Simulation summary

HSE run on Ni3Ge2 in R-3m, (0001) surface, 6.1 Å film finished: density of states within about 0.2 eV of the Fermi level = 0.513 states/eV per atom
SevenNet-0 (machine-learned potential) run on Ba8LaYO10 in P4 finished: volume = 21 Å³/atom
mBEEF run on rhombohedral Ti₄C₃Bi in R3̄m, #166, (112̄0) surface, 6.3 Å film (remark: doubtful: it includes the strain energy of another functional's geometry) finished: surface energy = 2.2 J/m2
rVV10 run on 1T-NbSe₂, substitutional Ni on the Nb site, 25% Ni finished: density of states within about 0.4 eV of the Fermi level = 0.617 states/eV per atom
GGA-PBEsol run on CaSnSeO6 in P312 finished: mean electron effective mass = 0.46 m_e
r²SCAN+D3(BJ) run on monoclinic InSeS in Cm, #8 finished: volume = 24 Å³/atom
PBEsol+DMFT run on Sr2NiCuSb2 in P-6m2 finished: largest lasting moment of a d shell in the paramagnet = 0.198 μB, largest instantaneous moment of a d shell = 0.917 μB
HSE run on trigonal Ti₃W₃Al₂C₄ in P3m1, #156 finished: density of states within about 0.4 eV of the Fermi level = 0.362 states/eV per atom